DFT results

According to DFT-PBE, cubic SnPb3O in Pm-3m (in the unit cell of Ca3SnO) has an incompressibility of 100 GPa.
According to SevenNet-l3i5+D3(BJ) (machine-learned potential), wurtzite cadmium sulfide in P63mc has a heat of formation of -0.68 eV per atom. In experiments on it, the formation enthalpy is -144 kJ/mol (298 K).
According to DFT-PBE, tetragonal Ga8Cr4Er in I4/mmm has a length of lattice vector a of 8.874 Å and a c-axis length of 5.086 Å.
At the r2SCANh level, orthorhombic GaIn2AsSb2 in Pmn21 (remark: doubtful) shows a calculated direct gap Eg,dir of 0.450 eV.